First-principles data

With DFT (r2SCAN), we obtain for tetragonal MoSi₂(110) ∥ Ti(0001) coincidence interface with Cu on an Mo site (most stable site, one solute atom per 0.71 nm², matched at 4:9 surface cells, rotated by 0.1°, Ti strained by 2.8% and 2.5%) (remark: an idealized interface, with no sites tried inside the Ti) a shortest Cu-Si distance from the solute of 2.33 Å, a shortest Cu-Ti distance from the solute of 2.50 Å, a shortest Cu-Mo distance from the solute of 2.90 Å, a QTAIM charge of the Cu solute of -0.45 e, an atomic magnetic moment of the Cu solute, Hirshfeld partitioning of 0.00 μ_B and a site volume of the Cu solute from Voronoi tessellation of 13.8 Å³.